First-principles data

With r2SCAN, we obtain for CdAl₂SeS₃ (P1) an average Bader charge of Cd of 0.93 e, an average Bader charge of Al of 2.32 e, an average Bader charge of Se of -1.31 e and an average Bader charge of S of -1.42 e.

Calculations on Cd₂Ge₇O₁₆ (P4̄b2) with r2SCAN yield a splitting of the top two valence bands of 0.00 eV.

Calculations on NaMnGe₂Cl₈ (P1̄) with r²SCAN+U+rVV10 yield an atomic volume of 25 Å^3/atom.

With r2SCAN, we obtain for Zr6RuPt (I4/mmm) (remark: metallic, and in good metals electrons carry most of the heat) a bulk modulus divided by modulus of rigidity of 2.74, a longitudinal speed of sound of 4.60 km s⁻¹, a transverse acoustic velocity of 2.28 km s⁻¹, a Debye sound velocity vD of 2.56 km s⁻¹, a Debye temperature TD of 278 K and a minimal lattice thermal conductivity (k_min) of 0.68 W/(m K).

Calculations on Ba₂Pd₆SnAs (R3̄m) with r2SCAN yield a reflectivity for light of wavelength 450 nm of 50 %, a reflectivity for light of wavelength 550 nm of 49 %, a reflectivity for light of wavelength 633 nm of 49 % and a reflectivity for light of wavelength 650 nm of 49 %.

With r2SCAN, we obtain for Sc₄AsO₂ (Cccm) a 2p-projected electron count per O site in the occupied bands of 4.9 and an occupied O 2p band center relative to the Fermi level of -6.32 eV.

With r²SCAN+rVV10, we obtain for LiMnPa2Se6 (R3) a distance to the convex hull of 83 meV per atom, a crystal binding energy relative to isolated atoms of 4.85 eV atom⁻¹, a volumetric mass density of 6.34 g cm⁻³ and a spin-orbit-corrected formation energy per atom of -1.358 eV atom⁻¹.

Calculations on ZnBeS₂ (Cm) with r2SCAN yield a hole effective mass along the b axis of 0.51 m_0, a hole mass 14° off the a-axis of 1.4 m_0 and a hole effective mass at 14° from the c* axis of 1.8 m_0.

With r²SCAN+rVV10, we obtain for C₃H₃N₇O₃ (P1̄) a splitting of the top two valence bands of 0.24 eV.

With r²SCAN+rVV10, we obtain for KAgBaCl₄ (P2₁/m) a conduction-band effective mass at 14° from the c axis of 0.47 m_0, an electron effective mass me* along the b direction of 0.48 m_0 and an effective electron mass at 14° to the a* axis of 0.57 m_0.

Calculations on W₅RuIr₄ (P4/mmm) with r2SCAN yield a resistivity × MFP, worst axis of 18.2 ×10⁻¹⁶ Ω m².

Calculations on Ta₄Rh₅Zn (P4/mmm) with r2SCAN yield an ε2 at 0.5 eV excluding the intraband (Drude) term of 61, an ε2 at 0.75 eV excluding the intraband (Drude) term of 31, an ε2 at 1 eV excluding the intraband (Drude) term of 21, an ε2 at 1.25 eV excluding the intraband (Drude) term of 17, an ε2 at 1.5 eV excluding the intraband (Drude) term of 18 and an ε2 at 2 eV excluding the intraband (Drude) term of 26.

With r²SCAN+U+rVV10, we obtain for Cs₂MnCl₄F₂ (I4/mmm) an energy offset ΔE to the next same-spin valence band of 0.40 eV.

With r²SCAN+rVV10, we obtain for Y₂BiAs (R3̄m) a L* of 65, an a* value of 3, a CIELAB b* (+ yellow, − blue) of -4 and a C* value in CIELAB color space of 5.

Calculations on Na₄Pu₃ZrS₈ (R3̄m) with r2SCAN yield a NN Zr–S separation of 2.63 Å, a NN Pu–S separation of 2.79 Å and a NN Na–S separation of 2.89 Å.

With r²SCAN+U, we obtain for KV₄O₁₀ (Cmcm) a volume-normalized absorption cross section of a small nanosphere in water (400–700 nm) of 3.2 μm²/μm³ and a volume-normalized absorption cross section of a small nanosphere in water (700–1350 nm) of 3.9 μm²/μm³.

With HSE06, we obtain for Cs₄AcO₄ (C2/m) a size of the largest magnetic moment inside any oxygen atomic sphere of 0.44 Bohr magnetons.

Calculations on LaNi₂Cu₂ (I4/mmm) with r2SCAN yield a Fermi-level density of states of 0.46 per eV per atom.

With r²SCAN+SOC, we obtain for LaPdF7 (P21/c) a valence-band spin-splitting energy of 0.00 meV, a coefficient α of the SOC-induced valence-band spin splitting of 0.00 eV Å, a conduction band spin-splitting energy of 0.00 meV and a spin-splitting parameter α of the conduction band of 0.00 eV Å.

With r2SCAN, we obtain for La2ScHfAs4 (P2/m) a heat of formation of -1.6 eV atom⁻¹.

Calculations on CaLa2Se4 (Fd-3m) with r²SCAN+rVV10 yield a zz component of the La electric-field-gradient tensor in its principal axis system of -2.26 ×10²¹ V/m², an asymmetry parameter of the electric field gradient at La of 0.00, an absolute value of eQV_zz/h at the lanthanum nucleus of 11.2 MHz, a highest pure quadrupole resonance frequency of lanthanum of 2.41 MHz, a zz component of the Ca electric-field-gradient tensor in its principal axis system of 0.00 ×10²¹ V/m² and a zz component of the Se electric-field-gradient tensor in its principal axis system of 1.45 ×10²¹ V/m².

Calculations on Rh₂Ga (Pnma) with r2SCAN yield a heat of formation of -0.5 eV atom⁻¹.

With r2SCAN, we obtain for La8PtSn2 (C2/m) a C11 of 54.7 GPa, a C12 of 31.0 GPa, a C13 of 27.3 GPa, a C22 of 68.0 GPa, a C23 of 44.1 GPa and a C33 of 53.3 GPa.

With r2SCAN, we obtain for Mg₂Pt₃Zn (Cmmm) a plasma frequency of 6.71 eV, a Fermi-surface rms average of vF of 11.1 ×10⁵ m/s, an interconnect figure of merit ρλ of 12.8 ×10⁻¹⁶ Ω m², a minimum plasma energy ħω_p of 6.14 eV, a ħω_p (max) of 7.67 eV and a figure of merit ρλ along the optimal transport axis of 9.78 ×10⁻¹⁶ Ω m².

Calculations on CdSnSbAs (R3m) with r²SCAN+rVV10 yield a volume-normalized absorption cross section of a small nanosphere in water (400–700 nm) of 7.8 μm²/μm³ and a volume-normalized absorption cross section of a small nanosphere in water (700–1350 nm) of 2.9 μm²/μm³.

With r2SCAN, we obtain for La₂TeF₄ (R3̄m) an average Bader charge of La of 2.21 e, an average Bader charge of Te of -1.18 e and an average Bader charge of F of -0.81 e.

Calculations on Ca₂Cu₄AgGa₃ (P4̄m2) with r2SCAN yield a Fermi-level density of states of 0.43 per eV per atom.

With r2SCAN, we obtain for Th2Zn17-type Pr₂Fe₁₇ a volume-normalized absorption cross section of a small nanosphere in water (400–700 nm) of 14 μm²/μm³ and a volume-normalized absorption cross section of a small nanosphere in water (700–1350 nm) of 5.4 μm²/μm³.

Calculations on Ag(XeF₂)₂(PF₆) (I4/mcm) with r²SCAN+rVV10 yield a distance to the convex hull of 0.0 meV per atom, a crystal binding energy relative to isolated atoms of 2.85 eV atom⁻¹, a volumetric mass density of 4.60 g cm⁻³ and a spin-orbit-corrected formation energy per atom of -1.745 eV atom⁻¹.

Calculations on WCr₂Al (Fm3̄m) with r2SCAN yield a volume-normalized absorption cross section of a small nanosphere in water (400–700 nm) of 5.3 μm²/μm³ and a volume-normalized absorption cross section of a small nanosphere in water (700–1350 nm) of 3.2 μm²/μm³.

Calculations on CaSnF₄ (P4/mmm) with r²SCAN shifted to the HSE06 gap yield a threshold energy for direct absorption of 1 per micrometer of 5.04 eV, a computed onset energy in excess of the band gap Eg of 0.50 eV, a threshold energy for direct absorption of 10 per micrometer of 5.14 eV, a 589 nm absorption coefficient due to k-conserving transitions of 0.00 per μm and a theoretical maximum power conversion efficiency of a 0.5 μm thick solar cell from direct absorption of 0.0 %.

Calculations on Zr₂Co₂Ir₂ZnIn (P4̄m2) with r2SCAN yield a magnetic moment per atom of 0.0 μB per atom.